DFT (r2SCAN) run on In-Ga-Zn oxide (amorphous, 4:1:1 metal atomic ratio), O atom (bonded to 3 In and 1 Zn; 3.50 Å from the defect) at an O vacancy (charge 0; the missing O was bonded to 1 In and 2 Ga; nearest metals Ga at 1.4 Å, In at 1.9 Å, Ga at 2.0 Å, In at 3.5 Å and In at 3.6 Å) (remark: not checked against measurements; a learned potential made the glass; with the core hole its sign may differ) finished: initial-state O 1s binding-energy shift (relative to its element's mean in the defect-free film) = 0.87 eV, initial-state O 1s binding-energy shift (relative to the same atom without the defect) = -0.03 eV
r²SCAN+rVV10 run on fluorinated α-Al2O3(0001), with 15.3 F per nm², ligand transfer F* + Ga(CH3)3 → CH3* + GaF(CH3)2, which hands CH3 to a top Al atom (originally bonded to 3 O and 3 F), 1.37 nm² cell finished: Bader charge of the reacting Al atom at the transition state = 2.60 e, Bader charge of the reacting F atom at the transition state = -0.91 e, Bader charge of the reacting Ga atom at the transition state = 1.38 e, Bader charge of the reacting C atom at the transition state = -0.74 e
r²SCAN+rVV10 run on Pca2₁ Hf₀.₅Zr₀.₅O₂ with 9.38% Pb on cation sites, compensated by vacancies on 4.69% of O sites, mechanically free, single Zr₁₅Hf₁₄Pb₃O₆₁ SQS, monodomain, long axis as 1, polarization as 3, sign of P taken from the fluorite reference (remark: not checked against measurements) finished: elastic constant C44 = 78 GPa, elastic constant C55 = 72 GPa, elastic constant C66 = 92 GPa
transition-state theory on HSE06-D3(BJ) on r²SCAN+rVV10 geometries run on one Ar atom on free-standing pristine monolayer InSe (remark: not checked against measurements; rough, by a factor of ten or more; no tunnelling) finished: log10 of the rate of crossing the barrier through the sheet in s⁻¹ (per opening, from the gas at 1 bar, 25 °C) = -78.8, log10 of the rate of crossing the barrier through the sheet in s⁻¹ (per opening, from the gas at 1 bar, 400 °C) = -31.6